DFT results

S3Se2Sn5 [No. 71] | PET-MAD-S 1.6 (machine-learned potential) | mean atomic volume 25.8 Å³ per atom
Ag2Al2S3Te [No. 5] | PBEsol+D3(BJ) (remark: doubtful) | orientationally averaged effective hole mass (harmonic average) 0.452 m_0
C5FeO5 [No. 15], at p = 1 GPa | HSE06+D3 | theoretical energy gap 4.82 eV
MoNbPtS6 [No. 156] | r2SCAN+rVV10 | ΔE_f -0.81 eV per atom
Hf3In2 [No. 166], at p = 2 GPa | WC | average DOS within approximately ±0.2 eV of the Fermi level 0.967 states/eV per atom
BrCa2CoO3 [No. 129] | optB86b-vdW (remark: doubtful: it includes the strain energy of another functional's geometry) | ΔE_f -2.32 eV per atom
C52H46S4 [P-1] | HSE06+D3 | theoretical direct band gap 2.673 eV
FeCo3Al2 [P4/mmm], -0.5% uniaxial strain along [001] | DFT-PBEsol | average DOS within approximately ±0.2 eV of the Fermi level 0.410 states/eV per atom | largest on-site spin moment 2.765 μ_B | MAE (positive for easy axis) 0.024 meV per atom | E_MCA/V (easy axis positive) 0.350 MJ/m³ | orbital magnetic moment μ_L of the most magnetic species 0.050 μ_B | strain energy per atom 0.212 meV per atom
ErSeI [Pmmn] | rVV10 (remark: not the ground state) | mean atomic volume 34.6 Å³ per atom
C8Cr3Hf2Ta3 [No. 10] | DFT-r2SCAN | average DOS within approximately ±0.4 eV of the Fermi level 0.310 states/eV per atom | spin polarisation near the Fermi level 37.12 % | largest on-site spin moment 2.399 μ_B
Mn3CrCoGe3 [P6322] | MACE-MPA-0 (machine-learned potential) | bulk modulus B_0 113 GPa
Ge4SeTe3 [No. 6], at p = 6 GPa | DFT-HSE06 | longest Ge bond length in the first coordination shell 3.159 Å | relative volume change -11.74 %
K2O7PbSi2Sr [No. 143] | DFT-HSE06 | theoretical direct band gap 4.778 eV | median of the optical transition energies 10.90 eV
Au2BiP [No. 122] | PET-OMAD-S (machine-learned potential) (remark: without LO-TO splitting) | maximum zone-center phonon frequency (no LO-TO splitting) 423 cm⁻¹
BrHSTi [No. 160] | DSH | energy at which optical absorption first reaches 10 per micrometre 2.522 eV | spectral reflectance at 589 nm 27.96 % | refractive index n (λ = 589 nm) 3.245 | k (589 nm) 0.000 | refractive index n (λ = 193 nm) 1.747 | k (193 nm) 1.864
In4O9Pb3 [No. 155] | DFT-PBEsol | orientationally averaged effective hole mass (harmonic average) 1.608 m_0